{"formula": "Ni2MnGa", "sg": "Fm-3m", "xc": "r2SCAN+D4", "net magnetic moment [μB/atom]": 1.18, "observed": "saturation moment per atom = 1.04 μB (L21, spontaneous magnetisation at 4.2 or 5 K)"}
{"formula": "rock-salt CrN", "sg": "Fm-3m", "xc": "SCAN", "remark": "in its own antiferromagnetic order", "net magnetic moment [μB/atom]": 0.00}
{"formula": "B4 Cr3", "sg": "Immm", "xc": "PBE+D3", "net magnetic moment [μB/atom]": 0.00}
{"formula": "Cu6 La4 Mn1 S10", "sg": "P-1", "xc": "optB88-vdW", "net magnetic moment [μB/atom]": 0.24}